Calculated properties

PBE+D3(BJ) gives a (112̄0) slab of RbLuOS (space group R3m, No. 160) (3.7 Å thin film) a theoretical energy band gap of 2.84 eV. PBEsol predicts that a (100) slab of Si₅C (space group Imm2, No. 44) (5.3 Å thin film) has an average nearest-neighbour interatomic distance of 2.025 Å, a z_max − z_min of the slab's atomic positions of 4.270 Å and a minimum distance between any two atoms of 1.802 Å. vdW-DF2 gives Zr substituting for Hf (site 1 of 2) in Hf2TiIrSi4 (space group Pm) (12.5% Zr) a DOS near E_F (about ±0.4 eV) of 0.479 states/eV per atom. RPBE+SOC predicts that the (110) surface of Pt (space group Fm-3m) (12.5 Å film) has a work function φ of 5.10 eV. Experimentally, it has a work function of 5.53 eV (single crystal, (110) face, recommended from several methods). PBEsol predicts that a (100) slab of HfMoSi (space group Pnma, No. 62) (10.4 Å thin film) has a work function φ of 3.42 eV. LAK predicts that ordered In₀.₅Al₀.₅ScO₃ (space group Cm, No. 8) has an average electron effective mass of 0.43 mₑ. PBEsol gives the (001) surface of NaAsF6 (space group Fm-3m) (8.1 Å film) a CBM depth below vacuum of 4.56 eV. r2SCAN+rVV10 gives a (001) slab of Ti₃Sn (space group Cmcm, No. 63) (9.4 Å thin film) (remark: doubtful: it includes the strain energy of another functional's geometry) a surface energy per unit area of 1.92 J m-2. PBE+D3(BJ) predicts that ordered Hf₀.₅Zr₀.₅SSe (space group P2/m, No. 10) has a cell volume per atom of 23.1 Å3/atom. LDA predicts that hexagonal Pd₂Si has a DOS near E_F (about ±0.2 eV) of 0.199 states/eV per atom. r2SCAN gives ordered Mn₃Al₀.₅Ga₀.₅C (space group Fm3̄m, No. 225) a highest spin magnetic moment among all atomic sites of 3.327 μ_B. LDA gives a (010) slab of orthorhombic PbF₂ (7.7 Å thin film) (remark: doubtful: it includes the strain energy of another functional's geometry) a surface energy per unit area of 0.39 J m-2. LDA gives tungsten on the titanium site in TiCoGa₅ (space group P4/mmm, No. 123) (substituted fraction x = 1/4) a DOS near E_F (about ±0.4 eV) of 0.522 states/eV per atom. optB88-vdW predicts that SnSb₂S₂Te₂ (space group R3m, No. 160) has a heat of formation of -0.30 eV/atom. PBE+D3 gives a (100) slab of ordered AlP₀.₆As₀.₄ (space group Imm2, No. 44) (3.9 Å thin film) an E_vac − E_VBM of 6.10 eV. PBE gives Ge substituting for Si (3-fold site) in SiSn (space group Ama2) (1 in 16) (remark: doubtful: it includes the strain energy of another functional's geometry) an energy of substitution of -0.28 eV. PW91 gives a (110) slab of IrNi₂Cu (space group Pmmm, No. 47) (4.2 Å thin film) a work function φ of 4.95 eV. r2SCAN gives TiRuO₃ (space group R3c, No. 161) a hole conductivity effective mass (directional harmonic mean) of 1.103 mₑ. MACE-MPA-0+D3(BJ) (machine-learned potential) predicts that lead on the gallium site in ordered Ga₀.₅Al₀.₅Sb (space group P4̄m2, No. 115) (substituted fraction x = 1/8) has an energy of substitution of 0.91 eV. PBE predicts that germanium on the beryllium site (site 5 of 10) in Be₂₄HfMn (space group C2/m, No. 12) (substituted fraction x = 1/24) has a DOS near E_F (about ±0.4 eV) of 0.193 states/eV per atom, a spin polarisation near the Fermi level of 0.06 %, a net spin magnetic moment per cell of 2.047 μ_B and a highest spin magnetic moment among all atomic sites of 2.441 μ_B. LDA gives ordered Ga₀.₂Al₀.₈N (space group C2/m, No. 12) (remark: doubtful: it includes the strain energy of another functional's geometry) a heat of formation of -1.32 eV/atom. PBEsol gives a (110) slab of zinc-blende BP (space group F4̄3m, No. 216) (6.4 Å thin film) a theoretical energy band gap of 0.53 eV. Measurements on bulk BP (zincblende, F-43m) find a band gap of 2.1 eV (300 K). LDA gives ScBi₂FeO₆ (space group R3, No. 146) (remark: not the ground state; doubtful: it includes the strain energy of another functional's geometry) a heat of formation of -1.96 eV/atom. PBEsol predicts that a neutral indium vacancy (site 2 of 5) in In₅AlP₆ (space group P1, No. 1) (24-atom simulation cell) has a theoretical largest spacing between adjacent energy levels near the Fermi level of 0.853 eV and a theoretical gap between the highest occupied and lowest unoccupied levels of 0.000 eV.